With r2SCAN+rVV10, we obtain for an O dangling bond (backed by two Hf) with Cl in place of the O near the interface of amorphous HfO2 on monolayer WS2 (1.2 Å deep in a-HfO2, measured from interface 1) (remark: one site in one model; shallow levels aren't counted) a thermodynamically stable charge state over the entire 1L-WS2 band gap of 0.00 e.